DFT results

We ran r2SCAN meta-GGA on Rb$_{2}$I$_{2}$Cl$_{11}$F (Cm, #8) (far configuration) (remark: doubtful: the cells may differ in a second way, such as a distortion that only some of them made, so their differences needn't come from the stated change) and found that its E$_{int}$ of the pair (< 0 for attraction) is -0.092 eV.
We ran HISS on substitutional Al on the Sn site in a sheet of SnAt$_{2}$ (1 of 12 replaced) and found that its theoretical widest band gap in the vicinity of the Fermi level is 1.133 eV, its theoretical E$_{LUMO}$ − E$_{HOMO}$ is 1.052 eV, its net magnetic moment of the simulation cell (spin only) is 1 μB and its largest on-site spin moment is 0.431 μB.
When CaPtO3 (P6322) is calculated with EV93 (remark: doubtful), the direction-averaged hole mass m$_{h}$ (harmonic mean) is 2.414 mₑ.
We ran r2SCAN+rVV10 on the CuMgAs (10$\bar{1}$0) surface (P6$_{3}$mc, #186) (t$_{film}$ = 7.1 Å) and found that its γ$_{surf}$ is 1.29 J m⁻².
When SnZr$_{2}$La (Cmcm, #63) is calculated with HISS, the DOS near E$_{F}$ (about ±0.2 eV) is 0.726 states/eV per atom.
When substitutional Fe on the Rh site in CuRhV$_{6}$ (Pm$\bar{3}$, #200) (1 of 4 replaced) is calculated with r2SCAN+rVV10, the substitutional energy is 1.09 eV.
When the Ir$_{5}$Ta (010) surface (Cmmm, #65) (t$_{film}$ = 17.4 Å) is calculated with r2SCAN+rVV10, the electron work function is 5.05 eV.
We ran r2SCAN meta-GGA on the TaNa$_{2}$RbSe$_{4}$ (100) surface (I$\bar{4}$2m, #121) (t$_{film}$ = 15.1 Å) and found that its γ$_{surf}$ is 0.21 J m⁻².
We ran mBEEF on a (100)-cut slab of GaAg$_{2}$Y$_{8}$ (approximately 8 Å thick, indexed in the unit cell of the ordered structure) and found that its electron work function is 3.27 eV.
When B3AlNAs2P (Amm2) is calculated with vdW-DF3-opt2, the theoretical bandgap is 0.00 eV.
We ran DFT (PBEsol) on substitutional Pb on the Si site in ditantalum silicide (Ta$_{2}$Si) (I4/mcm, #140) (1 of 8 replaced) and found that its DOS near E$_{F}$ (about ±0.4 eV) is 0.609 states/eV per atom.
We ran r2SCAN+D3(BJ) on an ultrathin sheet of GaInSSe (Cm, #8) (2L) (remark: doubtful) and found that its E$_{vac}$ − E$_{CBM}$ is 3.76 eV.
When ScGa2CrO6 (R3) is calculated with HSE06 hybrid DFT, the elastic stiffness c44 is 90.80 GPa, the largest on-site spin moment is 2.615 μB, the Hill-averaged Poisson ratio is 0.306, the polycrystalline P-wave velocity is 7.931 km s⁻¹, the v$_{t}$ (polycrystal) is 4.195 km s⁻¹ and the Debye temperature from elastic constants is 644.4 K.
We ran rVV10 on Mo$_{2}$Nb$_{2}$O$_{11}$ (R$\bar{3}$m, #166) and found that its K$_{0}$ is 49 GPa.
We ran HSE06+D3(BJ) on an ultrathin sheet of 1T-palladium diselenide (P$\bar{3}$m1, #164) (1-layer) (remark: doubtful: it includes the strain energy of another functional's geometry) and found that its formation energy per atom is -0.10 eV/atom.
We ran HSE06 hybrid DFT on a neutral Zn vacancy (9-fold site) in SrMg6Zn4 (P-6m2) (33-atom cell) and found that its DOS near E$_{F}$ (about ±0.4 eV) is 0.337 states/eV per atom.
When the Nb$_{3}$TiC$_{2}$As$_{2}$ (11$\bar{2}$0) surface (P3m1, #156) (t$_{film}$ = 4.9 Å) is calculated with r2SCAN meta-GGA, the average nearest-neighbor distance is 2.240 Å, the film thickness measured between the outermost atomic centers is 3.987 Å and the minimum interatomic distance is 2.078 Å.
When a neutral Mo vacancy in TiV2MoN4 (P3m1) (32-atom cell) is calculated with r2SCAN meta-GGA, the average displacement of first-nearest-neighbor atoms away from the defect site is 0.079 Å and the maximum displacement of a host atom from its unrelaxed position is 0.235 Å.
When K4AgCl5 (I4) is calculated with HSE06 hybrid DFT, the a-axis lattice constant is 9.736 Å, the c-axis length is 6.317 Å, the mass per unit volume is 2.449 g/cm3, the average nearest-neighbor distance is 2.909 Å and the minimum interatomic distance is 2.683 Å.
When the (010) surface of Pd5NiGeSi2 (Amm2) (11.3 Å film) is calculated with r2SCAN meta-GGA, the average nearest-neighbor distance is 2.371 Å, the film thickness measured between the outermost atomic centers is 9.607 Å and the minimum interatomic distance is 2.280 Å.
We ran optB88-vdW on the (110) surface of Ir2ZnAl (Fm-3m) (6.3 Å film) (remark: doubtful: it includes the strain energy of another functional's geometry) and found that its γ$_{surf}$ is 2.30 J m⁻².
We ran DFT-LDA on TlAgS (Pnma, #62) and found that its theoretical bandgap is 0.27 eV.
When a neutral Ca vacancy (site 1 of 2) in Ca$_{8}$As$_{5}$P (I$\bar{4}$, #82) (28-atom simulation cell) is calculated with WC, the DOS near E$_{F}$ (about ±0.4 eV) is 0.495 states/eV per atom.
We ran HSE06 hybrid DFT on a neutral Mg vacancy in RuMgAs (P4/nmm, #129) (24 atoms per supercell, pure elements as reference) (remark: doubtful: it includes the strain energy of another functional's geometry) and found that its formation energy E$_{f}$ is 0.90 eV.
When ZnSr$_{2}$BaF$_{8}$ (P2/m, #10) is calculated with r2SCAN meta-GGA, the theoretical widest band gap in the vicinity of the Fermi level is 5.893 eV and the theoretical E$_{LUMO}$ − E$_{HOMO}$ is 5.893 eV.
When the BiScO$_{3}$ (001) surface (P2$_{1}$/c, #14) (t$_{film}$ = 15.0 Å) is calculated with HSE06 hybrid DFT, the valence band maximum below the vacuum level is 6.07 eV.
When the CoIr$_{2}$Sc$_{3}$ (10$\bar{1}$0) surface (P$\bar{3}$m1, #164) (t$_{film}$ = 3.9 Å) is calculated with r2SCAN meta-GGA, the net magnetic moment μ is 0.34 μB per atom.
We ran HSE06 hybrid DFT on the Pd$_{2}$Sc$_{3}$Mg (110) surface (P4/mmm, #123) (t$_{film}$ = 9.5 Å) and found that its electron work function is 3.57 eV.
When the MgCaBa$_{3}$ (001) surface (Cmcm, #63) (t$_{film}$ = 9.3 Å) is calculated with HSE06 hybrid DFT, the DOS near E$_{F}$ (about ±0.2 eV) is 1.193 states/eV per atom.
When substitutional S on the O site (site 2 of 2) in LuGe$_{2}$TaO$_{8}$ (I$\bar{4}$, #82) (1 of 16 replaced) is calculated with HSE06 hybrid DFT, the a-axis lattice constant is 4.927 Å, the c-axis length is 10.76 Å, the d$_{avg}$ (doped site to nearest atom) is 2.198 Å and the per-atom volume change ΔV/V$_{0}$ is 4.964 %.
When WV$_{2}$Si$_{6}$ (C222, #21) is calculated with MACE-MPA-0 (machine-learned potential), the K$_{0}$ is 256 GPa.
When substitutional Pb on the Ga site in GaPt$_{5}$P (P4/mmm, #123) (1 of 4 replaced) is calculated with HSE06 hybrid DFT, the substitutional energy is 1.82 eV.